{"formula": "NdC4SeI", "sg": "Pm", "xc": "a learned potential, harmonic, on a structure that the potential relaxed and DFT didn't", "wavenumber of the lowest-lying q = 0 optical phonon computed with an ML potential (negative for an unstable mode) [cm^-1]": 8, "MLIP highest zone-center phonon frequency without the non-analytical correction [cm^-1]": 1654, "phonon ω_min over cell-doubling q (ML potential, < 0 if imaginary) [cm^-1]": 3, "frequency of the most unstable phonon mode with a machine-learned interatomic potential (negative, or 0 if all modes are stable) [cm^-1]": 0, "highest phonon wavenumber calculated with a machine-learning force field [cm^-1]": 1686, "average vibrational frequency calculated with a machine-learned force field [cm^-1]": 585}
{"formula": "ScTaO4", "sg": "I-4m2", "xc": "PET-MAD, harmonic (on a structure that the potential relaxed and DFT didn't)", "wavenumber of the lowest-lying q = 0 optical phonon computed with an ML potential (negative for an unstable mode) [cm^-1]": 104, "MLIP highest zone-center phonon frequency without the non-analytical correction [cm^-1]": 672, "phonon ω_min over cell-doubling q (ML potential, < 0 if imaginary) [cm^-1]": 34, "frequency of the most unstable phonon mode with a machine-learned interatomic potential (negative, or 0 if all modes are stable) [cm^-1]": 0, "highest phonon wavenumber calculated with a machine-learning force field [cm^-1]": 888, "average vibrational frequency calculated with a machine-learned force field [cm^-1]": 368}
{"formula": "MgPbGe₂O₆", "sg": "R3̄, #148", "xc": "a learned potential, harmonic, on a structure that the potential relaxed and DFT didn't", "wavenumber of the lowest-lying q = 0 optical phonon computed with an ML potential (negative for an unstable mode) [cm^-1]": 54, "MLIP highest zone-center phonon frequency without the non-analytical correction [cm^-1]": 757, "phonon ω_min over cell-doubling q (ML potential, < 0 if imaginary) [cm^-1]": 19, "frequency of the most unstable phonon mode with a machine-learned interatomic potential (negative, or 0 if all modes are stable) [cm^-1]": 0, "highest phonon wavenumber calculated with a machine-learning force field [cm^-1]": 955, "average vibrational frequency calculated with a machine-learned force field [cm^-1]": 404}
{"formula": "Bi₂MnTi₄Li", "sg": "I4/mcm, #140", "xc": "PET-OMat, harmonic, on a structure that the potential relaxed and DFT didn't", "wavenumber of the lowest-lying q = 0 optical phonon computed with an ML potential (negative for an unstable mode) [cm^-1]": -61, "MLIP highest zone-center phonon frequency without the non-analytical correction [cm^-1]": 469, "phonon ω_min over cell-doubling q (ML potential, < 0 if imaginary) [cm^-1]": -62, "frequency of the most unstable phonon mode with a machine-learned interatomic potential (negative, or 0 if all modes are stable) [cm^-1]": -62, "highest phonon wavenumber calculated with a machine-learning force field [cm^-1]": 470}
{"formula": "V₂Zr₂ScF₁₅", "sg": "P2/m, #10", "xc": "PET-OMat, harmonic (on a structure that the potential relaxed and DFT didn't)", "wavenumber of the lowest-lying q = 0 optical phonon computed with an ML potential (negative for an unstable mode) [cm^-1]": 39, "MLIP highest zone-center phonon frequency without the non-analytical correction [cm^-1]": 583, "phonon ω_min over cell-doubling q (ML potential, < 0 if imaginary) [cm^-1]": -38, "frequency of the most unstable phonon mode with a machine-learned interatomic potential (negative, or 0 if all modes are stable) [cm^-1]": -38, "highest phonon wavenumber calculated with a machine-learning force field [cm^-1]": 629}
{"formula": "CdLi₂Cl₄", "sg": "Pc, #7", "xc": "a learned potential, harmonic, on a structure that the potential relaxed and DFT didn't", "wavenumber of the lowest-lying q = 0 optical phonon computed with an ML potential (negative for an unstable mode) [cm^-1]": 53, "MLIP highest zone-center phonon frequency without the non-analytical correction [cm^-1]": 430, "phonon ω_min over cell-doubling q (ML potential, < 0 if imaginary) [cm^-1]": 15, "frequency of the most unstable phonon mode with a machine-learned interatomic potential (negative, or 0 if all modes are stable) [cm^-1]": 0, "highest phonon wavenumber calculated with a machine-learning force field [cm^-1]": 468, "average vibrational frequency calculated with a machine-learned force field [cm^-1]": 186}
{"formula": "NiSrN", "sg": "Cmcm, #63", "xc": "PET-OMat, harmonic (on a structure that the potential relaxed and DFT didn't)", "wavenumber of the lowest-lying q = 0 optical phonon computed with an ML potential (negative for an unstable mode) [cm^-1]": 86, "MLIP highest zone-center phonon frequency without the non-analytical correction [cm^-1]": 607, "phonon ω_min over cell-doubling q (ML potential, < 0 if imaginary) [cm^-1]": 58, "frequency of the most unstable phonon mode with a machine-learned interatomic potential (negative, or 0 if all modes are stable) [cm^-1]": 0, "highest phonon wavenumber calculated with a machine-learning force field [cm^-1]": 627, "average vibrational frequency calculated with a machine-learned force field [cm^-1]": 246}
{"formula": "CdBa₃ON₂", "sg": "P4/mmm, #123", "xc": "a learned potential, harmonic, on a structure that the potential relaxed and DFT didn't", "wavenumber of the lowest-lying q = 0 optical phonon computed with an ML potential (negative for an unstable mode) [cm^-1]": 64, "MLIP highest zone-center phonon frequency without the non-analytical correction [cm^-1]": 556, "phonon ω_min over cell-doubling q (ML potential, < 0 if imaginary) [cm^-1]": 30, "frequency of the most unstable phonon mode with a machine-learned interatomic potential (negative, or 0 if all modes are stable) [cm^-1]": 0, "highest phonon wavenumber calculated with a machine-learning force field [cm^-1]": 608, "average vibrational frequency calculated with a machine-learned force field [cm^-1]": 186}
{"formula": "YRbTe₄", "sg": "P4/nbm, #125", "case": "element: Rb", "xc": "a learned potential, harmonic, on a structure that the potential relaxed and DFT didn't", "wavenumber of the lowest-lying q = 0 optical phonon computed with an ML potential (negative for an unstable mode) [cm^-1]": 48, "MLIP highest zone-center phonon frequency without the non-analytical correction [cm^-1]": 185, "phonon ω_min over cell-doubling q (ML potential, < 0 if imaginary) [cm^-1]": 21, "frequency of the most unstable phonon mode with a machine-learned interatomic potential (negative, or 0 if all modes are stable) [cm^-1]": 0, "highest phonon wavenumber calculated with a machine-learning force field [cm^-1]": 187, "average vibrational frequency calculated with a machine-learned force field [cm^-1]": 102}
{"formula": "NaTi2Se3", "sg": "P-3m1", "xc": "a learned potential, harmonic, on a structure that the potential relaxed and DFT didn't", "wavenumber of the lowest-lying q = 0 optical phonon computed with an ML potential (negative for an unstable mode) [cm^-1]": 97, "MLIP highest zone-center phonon frequency without the non-analytical correction [cm^-1]": 272, "phonon ω_min over cell-doubling q (ML potential, < 0 if imaginary) [cm^-1]": -104, "frequency of the most unstable phonon mode with a machine-learned interatomic potential (negative, or 0 if all modes are stable) [cm^-1]": -104, "highest phonon wavenumber calculated with a machine-learning force field [cm^-1]": 282}
{"formula": "Ga₂Tc₂MoGe₄", "sg": "I4mm, #107", "xc": "PET-MAD, harmonic (on a structure that the potential relaxed and DFT didn't)", "wavenumber of the lowest-lying q = 0 optical phonon computed with an ML potential (negative for an unstable mode) [cm^-1]": 91, "MLIP highest zone-center phonon frequency without the non-analytical correction [cm^-1]": 264, "phonon ω_min over cell-doubling q (ML potential, < 0 if imaginary) [cm^-1]": 49, "frequency of the most unstable phonon mode with a machine-learned interatomic potential (negative, or 0 if all modes are stable) [cm^-1]": 0, "highest phonon wavenumber calculated with a machine-learning force field [cm^-1]": 276, "average vibrational frequency calculated with a machine-learned force field [cm^-1]": 178}
{"formula": "Ca₃BaLiC₆N₃", "sg": "R3m, #160", "xc": "PET-MAD, harmonic (on a structure that the potential relaxed and DFT didn't)", "wavenumber of the lowest-lying q = 0 optical phonon computed with an ML potential (negative for an unstable mode) [cm^-1]": 89, "MLIP highest zone-center phonon frequency without the non-analytical correction [cm^-1]": 1877, "phonon ω_min over cell-doubling q (ML potential, < 0 if imaginary) [cm^-1]": 60, "frequency of the most unstable phonon mode with a machine-learned interatomic potential (negative, or 0 if all modes are stable) [cm^-1]": 0, "highest phonon wavenumber calculated with a machine-learning force field [cm^-1]": 1943, "average vibrational frequency calculated with a machine-learned force field [cm^-1]": 474}
{"formula": "CrLaLi₃N₃", "sg": "R3̄, #148", "xc": "PET-OMat, harmonic, on a structure that the potential relaxed and DFT didn't", "wavenumber of the lowest-lying q = 0 optical phonon computed with an ML potential (negative for an unstable mode) [cm^-1]": 80, "MLIP highest zone-center phonon frequency without the non-analytical correction [cm^-1]": 738, "phonon ω_min over cell-doubling q (ML potential, < 0 if imaginary) [cm^-1]": 64, "frequency of the most unstable phonon mode with a machine-learned interatomic potential (negative, or 0 if all modes are stable) [cm^-1]": 0, "highest phonon wavenumber calculated with a machine-learning force field [cm^-1]": 738, "average vibrational frequency calculated with a machine-learned force field [cm^-1]": 366}
{"formula": "BiCrO3", "sg": "Fd-3m", "xc": "PET-OMat, harmonic (on a structure that the potential relaxed and DFT didn't)", "wavenumber of the lowest-lying q = 0 optical phonon computed with an ML potential (negative for an unstable mode) [cm^-1]": -39, "MLIP highest zone-center phonon frequency without the non-analytical correction [cm^-1]": 604, "phonon ω_min over cell-doubling q (ML potential, < 0 if imaginary) [cm^-1]": -39, "frequency of the most unstable phonon mode with a machine-learned interatomic potential (negative, or 0 if all modes are stable) [cm^-1]": -39, "highest phonon wavenumber calculated with a machine-learning force field [cm^-1]": 607}
{"formula": "Co₄MgLi₃O₈", "sg": "R3̄m, #166", "xc": "PET-OMat, harmonic, on a structure that the potential relaxed and DFT didn't", "wavenumber of the lowest-lying q = 0 optical phonon computed with an ML potential (negative for an unstable mode) [cm^-1]": 175, "MLIP highest zone-center phonon frequency without the non-analytical correction [cm^-1]": 561, "phonon ω_min over cell-doubling q (ML potential, < 0 if imaginary) [cm^-1]": 81, "frequency of the most unstable phonon mode with a machine-learned interatomic potential (negative, or 0 if all modes are stable) [cm^-1]": 0, "highest phonon wavenumber calculated with a machine-learning force field [cm^-1]": 607, "average vibrational frequency calculated with a machine-learned force field [cm^-1]": 371}
{"formula": "Rb2Pb2O3", "sg": "R-3m", "xc": "a learned potential, harmonic, on a structure that the potential relaxed and DFT didn't", "wavenumber of the lowest-lying q = 0 optical phonon computed with an ML potential (negative for an unstable mode) [cm^-1]": -78, "MLIP highest zone-center phonon frequency without the non-analytical correction [cm^-1]": 667, "phonon ω_min over cell-doubling q (ML potential, < 0 if imaginary) [cm^-1]": -80, "frequency of the most unstable phonon mode with a machine-learned interatomic potential (negative, or 0 if all modes are stable) [cm^-1]": -80, "highest phonon wavenumber calculated with a machine-learning force field [cm^-1]": 699}
{"formula": "Ti₂ThN₄", "sg": "Pbcn, #60", "xc": "PET-MAD, harmonic, on a structure that the potential relaxed and DFT didn't", "wavenumber of the lowest-lying q = 0 optical phonon computed with an ML potential (negative for an unstable mode) [cm^-1]": 59, "MLIP highest zone-center phonon frequency without the non-analytical correction [cm^-1]": 738, "phonon ω_min over cell-doubling q (ML potential, < 0 if imaginary) [cm^-1]": 30, "frequency of the most unstable phonon mode with a machine-learned interatomic potential (negative, or 0 if all modes are stable) [cm^-1]": 0, "highest phonon wavenumber calculated with a machine-learning force field [cm^-1]": 760, "average vibrational frequency calculated with a machine-learned force field [cm^-1]": 371}
{"formula": "MnSr₂TeO₆", "sg": "Pn3̄, #201", "xc": "a learned potential, harmonic, on a structure that the potential relaxed and DFT didn't", "wavenumber of the lowest-lying q = 0 optical phonon computed with an ML potential (negative for an unstable mode) [cm^-1]": -76, "MLIP highest zone-center phonon frequency without the non-analytical correction [cm^-1]": 769, "phonon ω_min over cell-doubling q (ML potential, < 0 if imaginary) [cm^-1]": -44, "frequency of the most unstable phonon mode with a machine-learned interatomic potential (negative, or 0 if all modes are stable) [cm^-1]": -76, "highest phonon wavenumber calculated with a machine-learning force field [cm^-1]": 777}
{"formula": "Mo3O8Cl2", "sg": "P1", "xc": "a learned potential, harmonic, on a structure that the potential relaxed and DFT didn't", "wavenumber of the lowest-lying q = 0 optical phonon computed with an ML potential (negative for an unstable mode) [cm^-1]": 34, "MLIP highest zone-center phonon frequency without the non-analytical correction [cm^-1]": 1026, "phonon ω_min over cell-doubling q (ML potential, < 0 if imaginary) [cm^-1]": -88, "frequency of the most unstable phonon mode with a machine-learned interatomic potential (negative, or 0 if all modes are stable) [cm^-1]": -88, "highest phonon wavenumber calculated with a machine-learning force field [cm^-1]": 1036}
{"formula": "AcBiBa₂O₆", "sg": "Fm3̄m, #225", "xc": "PET-MAD, harmonic (on a structure that the potential relaxed and DFT didn't)", "wavenumber of the lowest-lying q = 0 optical phonon computed with an ML potential (negative for an unstable mode) [cm^-1]": -167, "MLIP highest zone-center phonon frequency without the non-analytical correction [cm^-1]": 635, "phonon ω_min over cell-doubling q (ML potential, < 0 if imaginary) [cm^-1]": -154, "frequency of the most unstable phonon mode with a machine-learned interatomic potential (negative, or 0 if all modes are stable) [cm^-1]": -167, "highest phonon wavenumber calculated with a machine-learning force field [cm^-1]": 649, "octahedral tilt mode frequency (machine-learned potential, negative if imaginary) [cm^-1]": -167}
{"formula": "Tm2Zr2O5Te2", "sg": "I4/mmm", "xc": "a learned potential, harmonic, on a structure that the potential relaxed and DFT didn't", "wavenumber of the lowest-lying q = 0 optical phonon computed with an ML potential (negative for an unstable mode) [cm^-1]": 30, "MLIP highest zone-center phonon frequency without the non-analytical correction [cm^-1]": 829, "phonon ω_min over cell-doubling q (ML potential, < 0 if imaginary) [cm^-1]": -48, "frequency of the most unstable phonon mode with a machine-learned interatomic potential (negative, or 0 if all modes are stable) [cm^-1]": -48, "highest phonon wavenumber calculated with a machine-learning force field [cm^-1]": 886}
{"formula": "TlBSe3", "sg": "Cc", "xc": "PET-OMAD, harmonic (on a structure that the potential relaxed and DFT didn't)", "wavenumber of the lowest-lying q = 0 optical phonon computed with an ML potential (negative for an unstable mode) [cm^-1]": 29, "MLIP highest zone-center phonon frequency without the non-analytical correction [cm^-1]": 656, "phonon ω_min over cell-doubling q (ML potential, < 0 if imaginary) [cm^-1]": 15, "frequency of the most unstable phonon mode with a machine-learned interatomic potential (negative, or 0 if all modes are stable) [cm^-1]": 0, "highest phonon wavenumber calculated with a machine-learning force field [cm^-1]": 656, "average vibrational frequency calculated with a machine-learned force field [cm^-1]": 208}
{"formula": "GaRbO₂", "sg": "Cmce, #64", "xc": "PET-MAD, harmonic (on a structure that the potential relaxed and DFT didn't)", "wavenumber of the lowest-lying q = 0 optical phonon computed with an ML potential (negative for an unstable mode) [cm^-1]": 52, "MLIP highest zone-center phonon frequency without the non-analytical correction [cm^-1]": 817, "phonon ω_min over cell-doubling q (ML potential, < 0 if imaginary) [cm^-1]": 25, "frequency of the most unstable phonon mode with a machine-learned interatomic potential (negative, or 0 if all modes are stable) [cm^-1]": 0, "highest phonon wavenumber calculated with a machine-learning force field [cm^-1]": 819, "average vibrational frequency calculated with a machine-learned force field [cm^-1]": 289}
{"formula": "Pu₃Cs₄O₁₂", "sg": "C2/m, #12", "xc": "PET-OMat, harmonic, on a structure that the potential relaxed and DFT didn't", "wavenumber of the lowest-lying q = 0 optical phonon computed with an ML potential (negative for an unstable mode) [cm^-1]": 29, "MLIP highest zone-center phonon frequency without the non-analytical correction [cm^-1]": 770, "phonon ω_min over cell-doubling q (ML potential, < 0 if imaginary) [cm^-1]": -153, "frequency of the most unstable phonon mode with a machine-learned interatomic potential (negative, or 0 if all modes are stable) [cm^-1]": -153, "highest phonon wavenumber calculated with a machine-learning force field [cm^-1]": 808}